Simulation summary

At the r2SCAN level, Na2AuF in R-3m (remark: doubtful) shows a unit-cell parameter c of 22.71 Å.

According to LDA, AlInScY in F-43m, cubic has an elastic tensor component C44 of 65.94 GPa and a polycrystalline Poisson's ratio ν (Hill average) of 0.337.

According to r2SCAN+D4, In2AlAs2Sb in Imm2 has a hole eff. mass (directional harmonic avg.) of 0.089 m0.

According to PET-OMat-S (machine-learned potential), Al2CrNSc in P4/mmm, tetragonal has a heat of formation of -0.1 eV atom⁻¹.

According to HISS, VSSe in P3m1 (on the lattice of HfSSe) has a calculated band gap of 0.0 eV.

According to r2SCAN, CrCu5 in P4/mmm, tetragonal (fixed CrNi5 cell) (remark: without LO-TO splitting) has a highest Γ-point phonon frequency of 329 1/cm.

At the Stillinger-Weber (force field) level, ordered Cd0.8Zn0.2S0.8Se0.2 in R3m, rhombohedral shows a V/N of 24 Å^3/atom.

As measured, unstrained AlSb (sphalerite, F-43m) has a thermal conductivity of 60 W/(m K) (300 K). As measured, unstrained AlSb (zincblende, F-43m) has a thermal conductivity of 56 W/(m K) (polycrystal, 300 K, large grain). At the r2SCAN level, cubic AlSb (under biaxial strain of -3.6% in the (001) plane) shows a minimum optical phonon frequency ω_min at the Γ point (imaginary modes negative) of 325.7 1/cm, a mean κ_lat (T = 300 K) of 53.54 W/mK, a 300 K lattice thermal conductivity (LTC) transverse to the c axis of 51.20 W/mK and a lattice thermal conductivity (κ_xx + κ_yy + κ_zz)/3 at 300 K with one isotope per element of 55.08 W/mK.

At the PET-MAD-S 1.6 (machine-learned potential) level, ordered KCd0.5Zn0.5F3 in Fm-3m, cubic shows a V/N of 15 Å^3/atom.

According to LDA, Ge2Ni in Fm-3m, cubic (remark: doubtful) has a mean density of states in a window of roughly ±0.4 eV centred on E_F of 0.320 states/eV per atom.

According to HSEsol+SOC, ordered Mg0.5Zn0.5Te in I-42d, tetragonal (under biaxial strain of +1% in the (110) plane) has a calculated minimum direct band gap of 2.332 eV, an E(ε) − E(0) of 1.430 meV atom⁻¹ and a mean in-plane normal stress in the tension-positive convention of 0.749 GPa.

At the PBEsol level, Ni5O16V4Zn in C2/m, monoclinic shows a calculated band gap of 0.5 eV.

According to PET-MAD-S 1.6 (machine-learned potential), Al6As3P2Sb in P3m1, trigonal has a minimum optical phonon frequency ω_min at the Γ point (imaginary modes negative) of 43.02 1/cm, a mean κ_lat (T = 300 K) of 32.56 W/mK, a 300 K lattice thermal conductivity (LTC) transverse to the c axis of 40.63 W/mK, a lattice thermal conductivity κ_L along c at 300 K of 16.40 W/mK and a lattice thermal conductivity (κ_xx + κ_yy + κ_zz)/3 at 300 K with one isotope per element of 32.74 W/mK.

According to PBEsol+D3(BJ), KNaS in P4/nmm, tetragonal has a V/N of 25 Å^3/atom.

According to WC, AlGa2P3 in I-4m2, tetragonal has a V/N of 21 Å^3/atom.

According to HSEsol+SOC, Mo5Ti3 in P4mm, tetragonal (remark: doubtful) has a mean density of states in a window of roughly ±0.2 eV centred on E_F of 0.700 states/eV per atom.

According to PBEsol, Fe3PbSi2 in P-6m2, hexagonal (remark: without LO-TO splitting) has a highest Γ-point phonon frequency of 343 1/cm.

According to DD-r2SCANH, Ga2MgO6Sn in R3, rhombohedral has a calculated minimum direct band gap of 5.761 eV.

According to CHGNet 0.3.0 (machine-learned potential), Ti6SeO5 in P-62m (+2% biaxial strain in the (10-10) plane, other dimensions held) has an E(ε) − E(0) of 9.688 meV atom⁻¹ and a mean in-plane normal stress in the tension-positive convention of 6.147 GPa.

According to r2SCAN, Cd2GaZr in I4/mmm, tetragonal has a calculated band gap of 0.0 eV.

According to r2SCAN, SrV2O6 in C2/m (+1.6% biaxial strain in the (010) plane) has a strain perpendicular to the (010) plane of -0.394 %.

At the LAK level, ordered Sn0.125Ge0.25Si0.625 in P-42m, tetragonal ([001] axis strained by +2%, remaining dimensions unchanged) shows an E(ε) − E(0) of 3.932 meV atom⁻¹ and a uniaxial stress (+ tensile, − compressive) of 2.730 GPa.

According to PBEsol, Br2Cs5F2H in C2/m, monoclinic (remark: doubtful) has a hole eff. mass (directional harmonic avg.) of 5.695 m0.

According to SevenNet-0+D3(BJ) (machine-learned potential), Sb3ScSe2Te4 in Pm, monoclinic has a K_0 of 35 GPa.

At the r2SCAN level, Al2CdSeTe3 in P1, triclinic (uniaxially strained by -1.5% along [010]) shows a V/N of 31 Å^3/atom.

At the HSE06+D3(BJ) level, SrCa3P2 in R-3m shows an elastic tensor component C33 of 28.79 GPa, an elastic tensor component C44 of 6.29 GPa, an ω_max(Γ) of the simulation cell of 298.8 1/cm, an E_mix (ref. Sr2P and Ca2P, both R-3m) of 1.276 meV atom⁻¹, a polycrystalline Poisson's ratio ν (Hill average) of 0.268 and a polycrystalline longitudinal sound velocity of 4.237 km/s.

According to vdW-DF-C09, Cs4Na4PoTe3 in I4mm, tetragonal has a heat of formation of -1.1 eV atom⁻¹.

According to SevenNet-l3i5+D3(BJ) (machine-learned potential), BaSrCa2Si2 in Pmn21 has a V/N of 30 Å^3/atom.

According to DD-r2SCANH, Ca3STe2 in I4/mmm, tetragonal has a calculated minimum direct band gap of 3.092 eV.

According to mBJ, InGaAl3N5 in R3m has an electron effective mass m* of 0.35 m0.

At the AK13 level, AlBGa2P4 in R3m, rhombohedral (remark: doubtful) shows a mean high-frequency relative permittivity of 8.192 and a n_avg (long-wavelength limit, mean over directions) of 2.862.

According to LDA, Bi2OS2 in Ibam has a V/N of 21 Å^3/atom.